| Crystal | Symmetry | Case | Theory | Remark | Result |
|---|---|---|---|---|---|
| Cr interstitial inside the layer of free-standing monolayer 2H-MoTe₂ | - | - | HSE06 hybrid DFT | such values missed their lab check | acceptor ionization energy (0/-) 1.21 eV; E_CBM - E(0/-) 0.36 eV; (0/-1) charge transition level relative to the vacuum level -4.01 eV |
| a 4-layer stack of BN in Ab Ca Ab Bc stacking | - | sites lettered from the bottom, anions in capitals | DFT-LDA | not checked against measurements | calculated energy gap 4.1 eV |
| Co | No. 225 | unsupported Ø 0.61 nm nanowire with [110] axial orientation, made, 7-atom repeat unit | RPBE on rescaled PBEsol geometries | a lower magnetic state may have been missed | largest local magnetic moment on any atom 1.86 μ_B; minimum local magnetic moment (negative if antiparallel to the largest) 1.74 μ_B; net total of the atom-resolved magnetic moments (7-atom cell) 12.86 μ_B |
| TiSi | No. 62 | exchange of a host Ti atom with a neighboring Ti vacancy, d = 3.23 Å, Δ(x, y, z) = (0.15, 0.5, 0.5) in fractional coordinates | LAK + a wind-force scattering model | the same calculation in r2SCAN missed its lab check; may be far off, as the crystal has few carriers; its sign is often wrong in transition metals | electron-wind coefficient K = Z*_wind ρ for current along the jump (negative for a push along the electron flow) -138 μΩ·cm |
| non-crystalline Ga₂O₃ | - | O atom (bonded to 3 Ga; 3.75 Å from the defect) at an O vacancy holding two H (charge 0; as two H on metals; the missing O was bonded to 3 Ga; nearest metals Ga at 1.7 Å, Ga at 1.9 Å, Ga at 2.1 Å, Ga at 2.9 Å and Ga at 3.2 Å) | r2SCAN meta-GGA | not checked against measurements; a learned potential made the glass; with the core hole its sign may differ | initial-state O 1s binding energy relative to the average for oxygen in the defect-free film 0.14 eV; defect-induced initial-state shift in the O 1s binding energy of the same atom -0.02 eV |
| non-crystalline InGaZnO₄ | - | In atom (bonded to 6 O; 3.35 Å from the defect) at an O vacancy (charge +2; the missing O was bonded to 3 In and 1 Ga; nearest metals Ga at 2.1 Å, In at 2.3 Å, In at 2.4 Å, In at 2.5 Å and Zn at 3.1 Å) | r2SCAN meta-GGA | not checked against measurements; a learned potential made the glass; includes a lasting rearrangement of the glass; without the cell's charged background, about 0.2 eV higher per unit of positive charge; with the core hole its sign may differ | initial-state In 1s binding energy relative to the average for indium in the defect-free film 0.31 eV; defect-induced initial-state shift in the In 1s binding energy of the same atom 0.28 eV |
| Pt₃Ca₅ | No. 140 | DFT-r2SCAN optimised crystal structure | r2SCAN + Boltzmann transport with a constant mean free path | this method missed its lab check; the bands' parts of the mean Hall coefficient nearly cancel, so unequal scattering could change even its sign | 295 K Hall concentration (unsigned, from the mean Hall coefficient) 10.5 ×10²² cm⁻³; Hall mobility μH at 295 K per nanometer of mean free path 0.174 cm²/(V s) |
| amorphous SiO₂ film surface with an areal OH density of 4.1/nm² | - | MoCl5 adsorbed on a full inhibitor layer of benzotriazole (bound by benzotriazole + OH* → C6H4N3* + H2O; 2.1 per nm²), less one molecule per cell,, slab cell with a surface area of 1.45 nm² | HSE06-D3(BJ)//r2SCAN+rVV10 | not checked against measurements; one patch of a glass that a learned potential made; the reference layer relaxed to a lower form; the slab has a lower form | adsorption energy of the intact molecule, negative when bound -1.01 eV |